Simulation summary

compound  theory  result
O2 on a monolayer of Rh on Pt(111), with oxygen at 3/4 ML  BEEF-vdW (Quantum ESPRESSO)  O₂ dissociation barrier 0.61 eV; adsorption energy of dissociatively adsorbed O₂ -2.41 eV; work function before O₂ adsorption 6.80 eV
+1%-strained rhenium (0001) surface with adsorbed O atoms  r2SCAN (our DFT code, free layers: 2, k points: 12, layers: 4)  O adatom adsorption energy (1/4 ML) -3.91 eV
a-SiO₂ model B with Cu hopping by the O-Si(IV)-O route around site 70 (Si-O-Si = 132° and 141°, charge q = +1)  HSE06 hybrid DFT  formation energy E_f with respect to the atom in crystalline silicon and a host of the same charge -0.81 eV; energy change ΔE of the diffusion jump -3.32 eV; activation barrier Ea for the diffusion jump 0 eV
interfacial F diffusion step in Si(001)/SiO₂ (model B, entry 22, path Si⁰→Si²⁺→O, r(Si-Si) = 2.35 Å, θ(Si-O-Si) = 142°, charge = -1)  HSE06 (CP2K, on relaxed structures, mesh: 1)  activation barrier Ea for the diffusion jump 1.59 eV